Simulation summary

r2SCAN+rVV10 predicts that perovskite-type KNbO₃ (coherent (110) layer, biaxial misfit strain um = -2%, Amm2 phase, pseudo-cubic axes ordered a ≤ b) (remark: not checked against measurements) has a lattice constant a of 4.003 angstrom, a lattice parameter b of 4.003 angstrom, a lattice parameter c of 3.927 angstrom, a cell volume per formula unit of 62.89 Å^3, an average cation–anion–cation bond angle between linked octahedra of 171.7 deg and a largest departure of a unit-cell angle from 90° of 2.2 deg.
RPBE predicts that tetragonal titanium dioxide (TiO₂) (#141) (anatase structure) has a lattice constant a of 3.823 angstrom and a lattice parameter c of 9.799 angstrom.
DFT-LDA predicts that zb-AlN:Mg,W with Mg on 37.5% and W on 12.5% of cation sites (zero stress, one Al₂₄Mg₁₈W₆N₄₈ special quasirandom structure (SQS)) (remark: not checked against measurements) has an a of 4.511 angstrom.
r2SCAN+rVV10 predicts that (Sr, Zr) co-doped layered hexagonal AlN with 4.17% Sr and 4.17% Zr on the cation sites, layers held flat (zero stress, one Al₄₄Sr₂Zr₂N₄₈ special quasirandom structure (SQS)) (remark: not checked against measurements) has an a of 3.347 angstrom and a lattice constant c of 4.246 angstrom.
HSE06 hybrid DFT gives polar orthorhombic (Pca21) Hf₀.₅Zr₀.₅O₂ with N on 3.12% of the anion sites and F on 3.12% of the anion sites (zero stress, one Hf₁₆Zr₁₆O₆₀N₂F₂ special quasirandom structure (SQS)) (remark: not checked against measurements) an a of 5.257 angstrom, a lattice constant b of 5.053 angstrom and a lattice constant c of 5.087 angstrom.
r2SCAN+rVV10 gives perovskite BaTiO3 with 2 K for Ba and 2 Ta for Ti in 8 formula units (one quasi-random cell, stress-free, space group Cm, pseudocubic axes a ≤ b ≤ c) (remark: not checked against measurements) a lattice constant a of 3.998 angstrom, a lattice parameter b of 3.998 angstrom, a lattice parameter c of 4.027 angstrom, a cell volume per formula unit of 64.36 Å^3, an average cation–anion–cation bond angle between linked octahedra of 173.4 deg and a largest departure of a unit-cell angle from 90° of 0.1 deg.
DFT (PBEsol) predicts that layered hexagonal (held flat) AlN with Mg on 8.33% of the cation sites and Si on 8.33% of the cation sites (clamped to the wurtzite phase's (0001) plane at +3% biaxial strain, one quasi-random Al40Mg4Si4N48 cell) (remark: not checked against measurements) has an a of 3.212 angstrom and a lattice constant c of 4.258 angstrom.
r2SCAN meta-GGA gives polar orthorhombic (Pca21) HfO2 with Lu on 6.25% of the cation sites and compensating vacancies on 1.56% of the O sites ((001) film at +2% biaxial strain, one quasi-random Hf30Lu2O63 cell) (remark: not checked against measurements) an a of 5.360 angstrom, a lattice constant b of 5.141 angstrom and a lattice constant c of 5.028 angstrom.
DFT (PBEsol) predicts that layered hexagonal (held flat) GaN with Li on 8.33% of the cation sites and P on 8.33% of the cation sites (stress-free, one quasi-random Ga40Li4P4N48 cell) (remark: not checked against measurements) has an a of 3.297 angstrom and a lattice constant c of 4.607 angstrom.
DFT-LDA predicts that wurtzite Al₀.₆₇Sc₀.₃₃N co-doped with Ca (8.33% of cation sites) and Ti (8.33% of cation sites) (zero stress, one Al₂₄Sc₁₆Ti₄Ca₄N₄₈ special quasirandom structure (SQS)) (remark: not checked against measurements) has an a of 3.357 angstrom and a lattice constant c of 4.794 angstrom.
DFT-LDA predicts that rock salt AlN with Be on 8.33% of the cation sites and Sn on 8.33% of the cation sites (stress-free, one quasi-random Al40Be4Sn4N48 cell) (remark: not checked against measurements) has an a of 4.061 angstrom.
r2SCAN meta-GGA predicts that polar orthorhombic ZrO₂ (space group 29) with cation-site Ho at 6.25% and compensating O vacancies on 1.56% of the O sublattice (zero stress, one Zr₃₀Ho₂O₆₃ special quasirandom structure (SQS)) (remark: not checked against measurements) has an a of 5.296 angstrom, a lattice constant b of 5.088 angstrom and a lattice constant c of 5.125 angstrom.